Relaxed structures from a DFT study of an As vacancy near the interface of HfO2 on Ga-terminated GaAs(001)

They can include metastable forms and reference structures, such as a clean host or a free molecule. Learned potentials proposed many of the starting structures, and made any amorphous part.

A periodic cell (As39Ga48H2Hf38O87, charge -4, net moment 1 μB), relaxed in r2SCAN:
214
Lattice="11.3358 0 0 0 11.3358 0 0.2078 -0.655 27.7449" pbc="T T T"
Ga 8.295 0.397 0.245
Ga 5.538 8.341 0.226
Ga 3.453 10.69 0.18
Ga 11.043 3.069 0.394
Ga 5.875 2.698 0.452
Ga 2.494 5.583 0.457
Ga 0.383 8.22 0.566
Ga 8.661 5.614 0.764
As 4.269 1.297 1.621
As 7.178 9.822 1.565
As 4.183 6.944 1.738
As 9.886 1.429 1.78
As 1.591 9.928 1.753
As 1.316 4.117 1.905
As 7.105 4.207 1.933
As 10.089 7.091 1.998
Ga 5.742 11.242 3.066
Ga 11.347 11.243 3.127
Ga 2.903 2.705 3.157
Ga 5.639 5.64 3.237
Ga 2.846 8.428 3.208
Ga 8.566 8.575 3.207
Ga 8.533 2.785 3.304
Ga 0.063 5.611 3.401
As 1.435 1.334 4.57
As 7.098 1.321 4.621
As 4.254 4.185 4.632
As 7.118 7.083 4.579
As 4.311 9.866 4.565
As 9.939 4.188 4.727
As 1.501 7.051 4.73
As 9.956 9.93 4.68
Ga 2.87 -0.061 6.007
Ga 5.703 2.781 6.043
Ga 5.707 8.473 6.029
Ga 8.531 -0.021 6.1
Ga 0.063 2.745 6.073
Ga 2.895 5.606 6.117
Ga 8.499 5.653 6.066
Ga 11.379 8.496 6.095
As 4.285 1.358 7.439
As 9.965 1.378 7.522
As 1.47 4.163 7.476
As 7.107 4.212 7.485
As 4.312 7.063 7.486
As 9.95 7.052 7.454
As 1.458 9.93 7.507
As 7.1 9.887 7.463
Ga 5.697 -0.031 8.896
Ga 2.898 2.755 8.912
Ga 8.56 2.82 8.948
Ga 5.71 5.647 8.937
Ga 11.357 5.587 8.859
Ga 2.874 8.485 8.906
Ga 8.531 8.479 8.863
Ga 11.397 0.018 9.016
As 1.468 6.993 10.219
As 7.114 1.361 10.331
As 4.288 4.205 10.319
As 9.972 4.239 10.338
As 7.127 7.114 10.31
As 4.304 9.912 10.331
As 9.905 9.864 10.311
As 1.463 1.507 10.426
Ga 11.248 8.268 11.624
Ga 8.612 5.759 11.713
Ga 8.478 -0.096 11.82
Ga 2.891 0.003 11.752
Ga 5.688 2.776 11.76
Ga 2.851 5.615 11.756
Ga 5.787 8.575 11.778
Ga 0.268 3.216 11.997
As 10.129 1.407 12.874
As 1.472 9.656 12.858
As 4.436 7.027 13.03
As 7.197 4.254 13.078
As 4.231 1.472 13.266
As 10.153 6.789 13.254
As 7.097 9.845 13.377
Ga 1.61 4.783 13.68
Ga 11.16 10.901 14.043
Ga 8.607 2.651 14.229
Ga 2.706 8.094 14.319
Ga 5.613 5.452 14.486
Ga 8.835 8.376 14.591
Ga 5.935 0.364 14.701
O 7.481 1.376 14.915
Ga 3.049 3.152 14.856
O 1.727 6.573 14.897
O 9.821 9.927 14.912
O 4.449 4.303 15.425
H 3.097 9.06 15.5
O 0.588 -0.16 15.727
O 9.038 2.972 16.045
O 6.021 6.054 16.197
O 3.155 1.995 16.297
O 8.302 7.766 16.329
O 10.98 8.092 16.413
O 5.834 0.738 16.561
O 10.972 5.572 16.69
O 5.488 9.013 16.755
Hf 1.347 6.854 16.897
Hf 10.471 10.124 16.905
Hf 7.831 1.447 16.992
Hf 1.687 0.833 17.056
O 3.461 7.128 17.101
O 8.762 -0.212 17.161
O 0.737 2.688 17.164
O 3.366 -0.304 17.323
Hf 10.384 3.795 17.323
Hf 4.286 5.217 17.289
Hf 6.516 7.545 17.43
O 2.222 5.032 17.545
O 1.684 8.851 17.72
Hf 9.827 7.152 17.791
Hf 3.747 9.11 17.761
Hf 4.572 1.407 18.017
O 11.387 0.191 18.185
O 4.098 3.461 18.366
O 9.124 5.213 18.395
O 6.594 2.03 18.6
O 9.194 2.261 18.575
O 5.408 6.097 18.715
O 10.312 9.07 18.662
Hf 1.968 3.516 18.822
O 0.247 6.905 18.94
O 7.991 7.728 18.874
O 2.443 1.496 19.003
O 11.261 3.826 19.229
O 5.032 8.514 19.313
O 4.898 0.2 19.555
Hf 0.866 8.883 19.576
Hf 10.616 1.07 19.839
O 2.628 7.251 20.027
O 2.745 10.008 20.02
Hf 9.616 4.662 20.226
Hf 7.679 2.071 20.291
O 8.843 0.389 20.413
Hf 4.567 6.749 20.525
O 2.27 4.522 20.576
O 0.217 10.677 20.629
Hf 7.977 8.027 20.798
Hf 4.888 9.985 20.787
O 7.712 4.051 20.878
Hf 2.375 0.402 21.068
O 0.812 1.801 21.074
O 9.736 2.689 21.09
O 9.277 6.503 21.145
O 5.04 4.756 21.289
O 6.505 6.786 21.347
O 6.802 9.663 21.29
Hf 1.463 6.361 21.43
O 0.529 8.162 21.503
O 11.17 5.047 21.555
O 9.293 9.358 21.608
O 3.55 2.146 21.713
O 6.801 1.13 21.846
O 4.42 8.311 21.956
O 4.152 -0.145 22.224
Hf 3.406 4.042 22.212
Hf 8.123 -0.418 22.277
Hf 11.286 3.076 22.432
Hf 6.686 4.934 22.431
O 3.222 6.187 22.424
Hf 11.129 9.832 22.583
O 1.639 10.759 22.718
O 9.961 0.187 23.113
Hf 10.062 6.265 23.098
O 1.656 3.848 23.218
Hf 4.727 1.433 23.384
O 7.998 6.177 23.368
O 9.926 4.186 23.54
O 0.709 6.38 23.511
O 6.361 3.041 23.582
O 10.161 8.282 23.716
Hf 4.176 7.601 23.834
O 0.365 1.961 24.042
O 5.545 5.613 24.042
O 7.838 10.21 24.124
O 3.907 3.406 24.203
O 4.378 9.699 24.41
O 3.02 1.094 24.526
O 6.103 7.953 24.485
O 2.293 8.278 24.491
Hf 2.46 10.363 24.664
O 5.961 0.651 24.795
O 0.19 10.226 24.763
Hf 10.575 0.691 25.129
Hf 1.938 2.918 25.084
O 3.335 6.13 25.25
Hf 6.223 9.804 25.225
O 9.142 2.123 25.288
Hf 7.134 2.332 25.342
O 9.657 6.224 25.287
Hf 7.422 6.489 25.305
Hf 1.383 6.586 25.399
O 7.778 4.358 25.545
Hf 9.881 4.205 25.562
O 0.631 4.552 25.577
Hf 9.885 8.826 25.59
Hf 4.739 4.692 25.692
O 8.02 8.299 26.118
O 0.498 1.792 26.477
O 11.4 7.94 26.526
O 9.586 10.688 26.488
O 5.705 3.05 26.627
O 2.574 10.535 26.581
O 3.086 3.881 26.674
O 5.854 6.229 26.686
O 5.313 9.281 27.04
O 7.32 0.99 27.223
H 8.21 5.942 27.477
O 1.724 6.324 27.51
O 10.01 3.75 27.585

A periodic cell (As39Ga48H2Hf38O87, charge -4, net moment 1 μB), relaxed in r2SCAN:
214
Lattice="11.3358 0 0 0 11.3358 0 0.2078 -0.655 27.7449" pbc="T T T"
Ga 8.287 0.378 0.234
Ga 5.506 8.367 0.231
Ga 3.465 10.655 0.214
Ga 5.878 2.672 0.45
Ga 11.048 3.043 0.387
Ga 2.5 5.555 0.473
Ga 0.376 8.186 0.592
Ga 8.66 5.577 0.774
As 4.289 1.258 1.628
As 7.185 9.788 1.552
As 4.197 6.901 1.73
As 9.899 1.385 1.762
As 1.588 9.884 1.771
As 1.328 4.06 1.898
As 7.116 4.157 1.938
As 10.09 7.039 2.009
Ga 5.755 11.19 3.072
Ga 11.35 11.198 3.137
Ga 2.902 2.633 3.166
Ga 5.638 5.584 3.238
Ga 2.848 8.363 3.209
Ga 8.555 8.519 3.207
Ga 8.548 2.728 3.302
Ga 0.068 5.543 3.401
As 1.45 1.255 4.586
As 7.12 1.256 4.61
As 4.253 4.117 4.617
As 7.118 7.018 4.581
As 4.327 9.789 4.552
As 9.949 4.121 4.729
As 1.512 6.969 4.718
As 9.963 9.864 4.665
Ga 5.71 2.708 6.018
Ga 5.705 8.398 6.042
Ga 2.879 11.154 6.018
Ga 8.542 -0.092 6.095
Ga 0.082 2.681 6.075
Ga 2.897 5.524 6.122
Ga 8.498 5.58 6.07
Ga 11.379 8.404 6.071
As 4.314 1.256 7.393
As 9.948 6.988 7.448
As 9.991 1.293 7.499
As 1.472 4.098 7.488
As 7.092 4.138 7.469
As 4.314 6.974 7.495
As 1.48 9.759 7.506
As 7.121 9.802 7.459
Ga 0.079 -0.128 8.947
Ga 5.71 -0.123 8.883
Ga 2.942 2.649 8.855
Ga 8.567 2.742 8.899
Ga 11.352 5.548 8.874
Ga 8.532 8.395 8.887
Ga 5.704 5.566 8.957
Ga 2.853 8.295 8.998
As 1.493 1.339 10.286
As 7.176 1.261 10.28
As 4.287 4.091 10.293
As 9.949 4.164 10.295
As 7.131 7.031 10.343
As 4.314 9.806 10.305
As 9.939 9.775 10.313
As 1.497 6.743 10.386
Ga 11.333 8.219 11.617
Ga 2.931 -0.058 11.699
Ga 5.754 2.696 11.655
Ga 0.47 3.186 11.735
Ga 8.605 5.642 11.734
Ga 8.549 -0.116 11.821
Ga 5.71 8.451 11.809
Ga 2.606 4.878 12.041
As 10.221 1.491 12.819
As 4.235 6.877 12.919
As 1.474 9.672 12.872
As 4.24 1.508 13.143
As 7.148 4.206 13.102
As 10.065 6.877 13.261
As 7.025 9.856 13.34
Ga 11.13 10.933 14.007
Ga 8.661 2.661 14.21
Ga 2.868 3.525 14.342
Ga 2.778 8.185 14.333
Ga 5.528 5.525 14.427
Ga 5.941 0.502 14.62
Ga 0.515 5.322 14.627
Ga 8.722 8.487 14.604
O 7.601 1.314 14.899
O 9.775 9.993 14.923
O 1.68 6.842 15.104
O 4.227 4.457 15.319
O 2.507 2.167 15.529
H 3.289 9.161 15.461
O 0.532 -0.125 15.703
O 9.044 3.038 16.053
O 5.974 6.103 16.158
O 8.277 7.82 16.351
O 5.78 1.046 16.46
O 11.008 8.229 16.483
O 11.024 5.657 16.578
Hf 1.678 1.022 16.836
O 5.567 9.147 16.792
Hf 10.449 10.239 16.907
Hf 7.818 1.538 16.986
O 3.398 -0.06 17.065
Hf 1.463 7.064 17.113
O 8.725 -0.113 17.205
Hf 4.236 5.278 17.218
O 3.55 7.291 17.191
O 0.723 2.804 17.305
Hf 10.376 3.899 17.333
Hf 6.448 7.573 17.454
O 2.22 5.178 17.673
Hf 9.808 7.298 17.783
O 1.79 9.035 17.796
Hf 3.867 9.414 17.794
O 11.397 0.321 18.13
Hf 4.618 1.38 18.066
O 4.047 3.436 18.152
O 9.173 5.335 18.371
O 9.173 2.385 18.58
O 6.568 1.973 18.7
O 5.407 6.022 18.698
O 10.305 9.194 18.699
O 2.553 1.537 18.935
Hf 1.972 3.559 18.861
O 0.255 7.033 18.924
O 7.965 7.79 18.872
O 4.979 -0.259 19.128
O 11.256 3.988 19.243
O 5.062 8.443 19.314
Hf 0.865 9.004 19.604
Hf 10.632 1.157 19.781
O 2.62 7.288 20.051
O 2.754 10.089 20.056
Hf 9.622 4.754 20.224
Hf 7.724 2.136 20.323
O 8.885 0.459 20.419
Hf 4.564 6.729 20.467
O 2.288 4.585 20.603
O 0.244 10.786 20.645
Hf 7.958 8.069 20.799
Hf 4.87 9.931 20.8
O 7.726 4.122 20.88
O 0.84 1.928 20.979
Hf 2.32 0.447 21.112
O 9.756 2.765 21.084
O 9.29 6.581 21.151
O 5.042 4.759 21.288
O 6.495 6.803 21.333
O 6.791 9.696 21.314
Hf 1.472 6.423 21.459
O 0.549 8.242 21.512
O 11.168 5.119 21.575
O 9.296 9.406 21.595
O 3.515 2.204 21.712
O 6.799 1.169 21.822
O 4.411 8.308 21.941
O 4.199 -0.048 22.092
Hf 8.127 -0.378 22.262
Hf 3.411 4.094 22.251
Hf 11.292 3.135 22.427
Hf 6.682 4.971 22.435
O 3.214 6.217 22.46
Hf 11.118 9.874 22.604
O 1.656 10.782 22.74
O 9.958 0.215 23.123
Hf 10.058 6.307 23.114
O 1.652 3.896 23.24
Hf 4.729 1.476 23.376
O 7.992 6.22 23.366
O 9.935 4.221 23.546
O 0.702 6.444 23.537
O 6.355 3.059 23.574
O 10.145 8.33 23.716
Hf 4.171 7.619 23.84
O 0.367 1.974 24.007
O 5.532 5.632 24.04
O 7.81 10.265 24.101
O 3.911 3.414 24.212
O 4.372 9.758 24.343
O 3.022 1.105 24.505
O 6.089 7.983 24.487
O 2.315 8.299 24.538
Hf 2.451 10.379 24.709
O 5.942 0.692 24.788
O 0.2 10.247 24.767
Hf 10.569 0.718 25.125
Hf 1.933 2.927 25.085
Hf 6.201 9.852 25.201
O 9.143 2.151 25.283
Hf 7.132 2.353 25.343
O 3.342 6.142 25.263
O 9.656 6.258 25.29
Hf 7.414 6.526 25.307
Hf 1.392 6.586 25.429
O 7.768 4.382 25.523
Hf 9.869 4.235 25.572
O 0.622 4.563 25.582
Hf 9.904 8.831 25.608
Hf 4.745 4.709 25.709
O 8.034 8.321 26.102
O 0.51 1.794 26.453
O 11.417 7.942 26.543
O 9.59 10.699 26.47
O 5.715 3.062 26.637
O 2.609 10.558 26.611
O 3.086 3.881 26.664
O 5.855 6.25 26.681
O 5.334 9.31 27.009
O 7.318 0.974 27.198
H 8.222 5.902 27.472
O 1.716 6.292 27.528
O 10.014 3.724 27.575

A periodic cell (As39Ga48H2Hf38O87, charge -3), relaxed in r2SCAN:
214
Lattice="11.3358 0 0 0 11.3358 0 0.2078 -0.655 27.7449" pbc="T T T"
Ga 8.3 0.369 0.234
Ga 5.499 8.314 0.244
Ga 3.344 10.872 0.184
Ga 5.906 2.699 0.438
Ga 11.054 3.063 0.37
Ga 2.505 5.554 0.449
Ga 0.395 8.177 0.57
Ga 8.673 5.604 0.764
As 7.18 9.795 1.539
As 4.323 1.303 1.645
As 9.924 1.393 1.751
As 4.191 6.898 1.758
As 1.655 9.85 1.756
As 1.329 4.093 1.897
As 7.141 4.178 1.937
As 10.113 7.064 2.006
Ga 0.114 -0.057 3.103
Ga 5.787 11.204 3.079
Ga 2.906 2.692 3.162
Ga 5.687 5.626 3.24
Ga 8.582 8.554 3.183
Ga 8.575 2.749 3.299
Ga 2.898 8.373 3.255
Ga 0.091 5.585 3.406
As 1.482 1.325 4.594
As 7.135 1.296 4.612
As 4.289 4.158 4.605
As 7.156 7.07 4.579
As 4.348 9.844 4.576
As 10.03 9.917 4.597
As 9.965 4.163 4.722
As 1.523 7.016 4.741
Ga 2.912 -0.087 6.025
Ga 5.735 2.759 6.035
Ga 5.748 8.452 6.038
Ga 8.601 -0.041 6.062
Ga 0.083 2.736 6.085
Ga 2.931 5.572 6.114
Ga 8.531 5.632 6.066
Ga 0.073 8.483 6.081
As 4.322 1.343 7.436
As 9.98 7.041 7.442
As 7.163 9.87 7.436
As 9.996 1.354 7.517
As 1.505 4.142 7.476
As 7.131 4.193 7.476
As 4.347 7.035 7.476
As 1.483 9.909 7.5
Ga 5.75 -0.049 8.879
Ga 2.928 2.733 8.918
Ga 8.583 2.799 8.941
Ga 5.739 5.625 8.94
Ga 11.39 5.578 8.852
Ga 2.904 8.461 8.895
Ga 8.566 8.459 8.865
Ga 0.092 -0.002 9.02
As 1.499 6.98 10.214
As 7.143 1.345 10.328
As 4.312 4.189 10.32
As 9.998 4.223 10.319
As 7.153 7.098 10.304
As 9.933 9.848 10.311
As 4.34 9.895 10.305
As 1.488 1.487 10.423
Ga 11.279 8.254 11.622
Ga 2.924 -0.017 11.741
Ga 8.636 5.739 11.704
Ga 8.505 -0.11 11.823
Ga 5.709 2.755 11.759
Ga 2.873 5.6 11.758
Ga 5.812 8.562 11.773
Ga 0.292 3.207 11.991
As 10.152 1.398 12.872
As 1.498 9.647 12.856
As 4.46 7.014 13.029
As 7.219 4.234 13.067
As 10.181 6.771 13.242
As 4.244 1.456 13.264
As 7.117 9.835 13.372
Ga 1.616 4.794 13.685
Ga 11.186 10.895 14.046
Ga 8.623 2.633 14.228
Ga 2.725 8.08 14.312
Ga 5.627 5.419 14.476
Ga 8.867 8.366 14.572
Ga 5.944 0.352 14.708
O 7.483 1.371 14.917
Ga 3.045 3.14 14.852
O 1.728 6.573 14.888
O 9.837 9.924 14.905
O 4.444 4.29 15.417
H 3.116 9.071 15.487
O 0.597 -0.161 15.736
O 9.043 2.964 16.043
O 6.047 6.004 16.191
O 3.152 1.992 16.3
O 8.322 7.741 16.298
O 10.992 8.097 16.413
O 5.834 0.729 16.568
O 10.976 5.573 16.69
O 5.524 8.983 16.697
Hf 1.349 6.851 16.896
Hf 10.469 10.13 16.905
Hf 7.828 1.448 16.994
O 3.466 7.111 17.047
Hf 1.682 0.84 17.071
O 8.76 -0.211 17.16
O 0.734 2.696 17.171
O 3.366 -0.303 17.344
Hf 10.378 3.798 17.324
Hf 4.289 5.206 17.284
Hf 6.547 7.517 17.381
O 2.224 5.038 17.555
O 1.704 8.837 17.731
Hf 3.767 9.093 17.664
Hf 9.839 7.154 17.788
Hf 4.566 1.417 18.022
O 11.377 0.197 18.193
O 4.09 3.464 18.373
O 9.116 5.22 18.387
O 6.584 2.039 18.597
O 9.179 2.273 18.579
O 5.394 6.124 18.705
O 10.313 9.073 18.659
Hf 1.953 3.527 18.831
O 7.989 7.729 18.844
O 0.246 6.908 18.945
O 2.422 1.509 19.014
O 11.246 3.832 19.236
O 4.956 8.549 19.288
O 4.856 0.261 19.6
Hf 0.87 8.898 19.581
Hf 10.592 1.085 19.84
O 2.603 7.275 20.046
O 2.696 10.04 20.081
Hf 9.596 4.676 20.221
Hf 7.648 2.091 20.296
O 8.811 0.415 20.422
Hf 4.545 6.778 20.512
O 2.249 4.54 20.586
O 0.167 10.692 20.642
Hf 7.958 8.051 20.764
Hf 4.831 10.005 20.771
O 7.688 4.074 20.872
Hf 2.354 0.439 21.086
O 0.782 1.822 21.081
O 9.71 2.708 21.102
O 9.243 6.512 21.143
O 6.771 9.687 21.2
O 5.021 4.792 21.29
O 6.489 6.816 21.332
Hf 1.441 6.379 21.437
O 0.491 8.175 21.51
O 11.145 5.072 21.558
O 9.253 9.368 21.605
O 3.54 2.17 21.719
O 6.751 1.154 21.856
O 4.42 8.328 21.97
O 4.121 -0.139 22.249
Hf 3.393 4.067 22.216
Hf 8.055 -0.417 22.252
Hf 11.265 3.109 22.429
Hf 6.675 4.983 22.416
O 3.195 6.208 22.438
Hf 11.085 9.847 22.578
O 1.589 10.792 22.736
Hf 10.033 6.297 23.09
O 9.875 0.159 23.164
O 1.641 3.863 23.227
Hf 4.722 1.446 23.375
O 7.972 6.23 23.383
O 9.902 4.224 23.549
O 0.678 6.408 23.523
O 6.364 3.074 23.586
O 10.107 8.309 23.72
Hf 4.151 7.623 23.845
O 0.326 1.972 24.027
O 5.538 5.64 24.041
O 7.631 10.214 24.061
O 3.905 3.413 24.198
O 2.989 1.114 24.519
O 2.284 8.294 24.505
O 4.349 9.74 24.46
O 6.03 7.974 24.601
Hf 2.418 10.39 24.65
O 5.907 0.704 24.849
O 11.502 10.218 24.772
Hf 10.548 0.695 25.119
Hf 1.922 2.91 25.074
O 3.33 6.129 25.248
O 9.132 2.146 25.31
Hf 7.124 2.36 25.326
O 9.638 6.274 25.31
Hf 7.401 6.521 25.32
Hf 6.162 9.842 25.299
Hf 1.384 6.576 25.398
Hf 9.864 4.237 25.565
O 7.767 4.392 25.556
O 0.614 4.568 25.585
Hf 9.9 8.794 25.61
Hf 4.736 4.691 25.677
O 7.996 8.346 26.135
O 0.502 1.796 26.461
O 11.423 7.93 26.547
O 9.556 10.674 26.459
O 5.718 3.066 26.643
O 2.458 10.611 26.584
O 3.087 3.871 26.663
O 5.841 6.225 26.711
O 7.306 0.941 27.225
O 5.071 9.264 27.185
H 8.211 5.95 27.506
O 1.756 6.312 27.517
O 10.019 3.745 27.586

A periodic cell (As39Ga48H2Hf38O87, charge -3), relaxed in r2SCAN:
214
Lattice="11.3358 0 0 0 11.3358 0 0.2078 -0.655 27.7449" pbc="T T T"
Ga 8.297 0.356 0.225
Ga 5.501 8.317 0.246
Ga 3.345 10.856 0.198
Ga 5.906 2.673 0.426
Ga 11.058 3.048 0.362
Ga 2.51 5.537 0.452
Ga 0.39 8.152 0.581
Ga 8.675 5.577 0.77
As 7.191 9.766 1.529
As 4.337 1.27 1.648
As 9.937 1.363 1.731
As 4.205 6.865 1.742
As 1.666 9.812 1.758
As 1.342 4.049 1.884
As 7.151 4.135 1.93
As 10.118 7.023 2.011
Ga 0.118 11.236 3.1
Ga 5.795 11.157 3.08
Ga 2.908 2.637 3.167
Ga 5.687 5.577 3.234
Ga 8.577 8.506 3.186
Ga 8.587 2.701 3.293
Ga 2.904 8.317 3.251
Ga 0.098 5.527 3.401
As 7.152 1.239 4.597
As 1.495 1.256 4.601
As 4.29 4.105 4.592
As 7.156 7.011 4.577
As 4.363 9.774 4.565
As 10.037 9.863 4.585
As 9.976 4.104 4.719
As 1.535 6.947 4.727
Ga 5.741 2.695 6.011
Ga 2.917 11.142 6.032
Ga 8.608 -0.105 6.056
Ga 0.101 2.678 6.085
Ga 2.933 5.503 6.119
Ga 8.531 5.565 6.067
Ga 0.072 8.405 6.06
Ga 5.746 8.381 6.05
As 4.347 1.25 7.394
As 9.977 6.983 7.433
As 7.179 9.794 7.433
As 10.018 1.277 7.497
As 1.506 4.085 7.484
As 7.121 4.125 7.46
As 4.348 6.957 7.488
As 1.505 9.757 7.501
Ga 5.759 -0.133 8.87
Ga 2.971 2.639 8.865
Ga 8.586 2.725 8.902
Ga 11.388 5.548 8.865
Ga 8.564 8.383 8.883
Ga 0.107 -0.133 8.957
Ga 5.732 5.545 8.957
Ga 2.879 8.285 8.984
As 7.195 1.249 10.292
As 1.513 1.342 10.299
As 4.309 4.084 10.299
As 9.981 4.154 10.277
As 7.152 7.023 10.332
As 4.349 9.795 10.287
As 9.965 9.761 10.312
As 1.537 6.739 10.37
Ga 11.367 8.2 11.603
Ga 2.953 -0.076 11.687
Ga 5.755 2.678 11.671
Ga 8.625 5.625 11.71
Ga 8.574 -0.134 11.827
Ga 0.483 3.195 11.764
Ga 5.736 8.438 11.809
Ga 2.627 4.87 12.063
As 10.24 1.475 12.821
As 4.265 6.859 12.931
As 1.496 9.661 12.865
As 7.168 4.192 13.082
As 4.244 1.468 13.171
As 10.103 6.836 13.235
As 7.059 9.832 13.339
Ga 11.173 10.935 14.02
Ga 8.661 2.639 14.193
Ga 2.769 8.147 14.317
Ga 5.557 5.489 14.427
Ga 2.913 3.434 14.457
Ga 0.541 5.252 14.596
Ga 8.783 8.461 14.579
Ga 5.942 0.441 14.662
O 7.57 1.323 14.889
O 9.816 9.978 14.912
O 1.655 6.81 15.059
O 4.271 4.431 15.342
H 3.247 9.151 15.466
O 0.576 -0.129 15.72
O 2.737 2.134 15.769
O 9.044 3.02 16.03
O 6.006 6.044 16.163
O 8.299 7.779 16.308
O 5.813 0.921 16.514
O 11.041 5.605 16.543
O 10.98 8.189 16.468
O 5.571 9.076 16.716
Hf 1.711 0.97 16.931
Hf 10.473 10.219 16.904
Hf 7.831 1.52 16.97
Hf 1.399 7.006 17.075
O 3.493 7.236 17.103
O 3.427 -0.14 17.222
O 8.757 -0.133 17.192
Hf 4.251 5.257 17.236
O 0.702 2.766 17.28
Hf 10.365 3.864 17.322
Hf 6.51 7.545 17.383
O 2.218 5.149 17.635
Hf 3.809 9.243 17.642
Hf 9.799 7.288 17.799
O 1.735 8.983 17.768
Hf 4.617 1.439 18.083
O 11.409 0.276 18.165
O 4.07 3.478 18.236
O 9.157 5.326 18.349
O 6.609 2.108 18.612
O 9.199 2.362 18.566
O 5.38 6.134 18.69
O 10.302 9.17 18.697
O 7.958 7.806 18.845
O 2.512 1.569 18.936
Hf 1.941 3.571 18.85
O 0.235 6.997 18.917
O 11.245 3.99 19.233
O 4.941 8.575 19.279
O 5.002 0.188 19.512
Hf 0.866 9.004 19.608
Hf 10.599 1.145 19.786
O 2.581 7.332 20.052
O 2.716 10.131 20.071
Hf 9.602 4.759 20.207
Hf 7.679 2.151 20.302
O 8.833 0.472 20.413
Hf 4.534 6.806 20.481
O 2.256 4.604 20.594
O 0.195 10.775 20.658
Hf 7.947 8.102 20.773
Hf 4.825 10.016 20.786
O 7.699 4.139 20.863
O 0.804 1.928 20.989
Hf 2.313 0.48 21.117
O 9.722 2.775 21.077
O 9.255 6.585 21.136
O 6.764 9.721 21.236
O 5.015 4.823 21.273
O 6.479 6.851 21.313
Hf 1.444 6.433 21.459
O 0.497 8.24 21.509
O 11.139 5.134 21.567
O 9.257 9.423 21.596
O 3.521 2.216 21.702
O 6.766 1.211 21.843
O 4.413 8.349 21.966
Hf 8.057 -0.365 22.246
O 4.122 -0.076 22.208
Hf 3.393 4.111 22.222
Hf 11.263 3.156 22.415
Hf 6.665 5.023 22.406
O 3.192 6.245 22.45
Hf 11.072 9.888 22.595
O 1.592 -0.511 22.749
Hf 10.029 6.333 23.097
O 9.875 0.197 23.163
O 1.635 3.905 23.221
Hf 4.711 1.49 23.373
O 7.966 6.267 23.366
O 9.907 4.253 23.546
O 0.672 6.463 23.532
O 6.351 3.107 23.579
O 10.092 8.348 23.715
Hf 4.155 7.649 23.849
O 0.324 1.992 23.992
O 5.527 5.672 24.03
O 7.62 10.269 24.053
O 3.899 3.437 24.188
O 4.351 9.783 24.441
O 2.984 1.138 24.508
O 2.296 8.319 24.527
O 6.033 8.012 24.594
Hf 2.417 10.411 24.674
O 5.891 0.741 24.833
O 11.503 10.241 24.767
Hf 10.546 0.725 25.116
Hf 1.914 2.933 25.063
O 9.13 2.172 25.302
Hf 7.121 2.383 25.314
O 3.338 6.151 25.252
O 9.631 6.303 25.3
Hf 7.397 6.553 25.309
Hf 6.159 9.883 25.297
Hf 1.392 6.589 25.412
O 7.759 4.416 25.529
Hf 9.854 4.264 25.566
O 0.606 4.588 25.574
Hf 9.911 8.809 25.617
Hf 4.741 4.709 25.676
O 8.003 8.371 26.122
O 0.507 1.809 26.433
O 9.563 10.69 26.445
O 5.725 3.076 26.64
O 3.087 3.879 26.642
O 11.432 7.937 26.553
O 2.469 10.637 26.597
O 5.85 6.239 26.694
O 7.289 0.907 27.192
O 5.065 9.258 27.17
H 8.224 5.919 27.497
O 1.75 6.291 27.518
O 10.024 3.731 27.569
